Computed values

Crystal & Space group & System & Theory & Calculated band gap E$_g$ [eV] \\
\hline
Mg2ScAg & I4/mmm & - & v2-sregTM & 0.00 \\
Pb$_2$Mg$_6$Se$_4$Te$_3$S & Fmm2 & -3% (001) biaxial strain, out-of-plane dimension fixed & MS0 & 1.38 \\
HfSn2PtSe8 & P2/m & - & PBE0 & 1.65 \\
HfPd & P4/nmm & -1.5% biaxial strain parallel to (110) & PBEsol & 0.00 \\